compound; symmetry; system; method; remark; result
KAlS3; Cmc21; -; r2SCAN; -; theoretical band gap 1.42 eV
Nb2W3Co4; P-3m1; -; AM05; doubtful: it includes the strain energy of another functional's geometry; energy of formation 0.22 eV per atom
Sn2Si2CGe3; Amm2; -; LDA; -; bulk modulus 80 GPa
FeB-type manganese monoboride; -; (100) in-plane biaxial strain of +2%, no out-of-plane cell relaxation; r2SCAN; without LO-TO splitting; top optical phonon 722 cm⁻¹
AlB2P3; P3m1; external pressure of 5 GPa; PBEsol; -; "lattice constant a 3.307 Å; lattice constant c 17.24 Å; density 2.878 g/cm³; mean distance to the nearest neighbour 2.009 Å; shortest distance from B to its first shell of neighbours 1.945 Å; longest distance from B to its first shell of neighbours 2.009 Å"
hexagonal GST-147; -; [1-100] axis strained uniaxially by +2.4%; rVV10; without LO-TO splitting; top optical phonon 155 cm⁻¹
MoGe; P213; -; r2SCAN; -; lowest optical phonon at the zone centre (negative if imaginary) 103.0 cm⁻¹
ordered Hf0.5Zr0.5PtSe2Te2; C2/m; -; vdW-DF2; -; density of states within about 0.4 eV of the Fermi level 0.293 states/eV per atom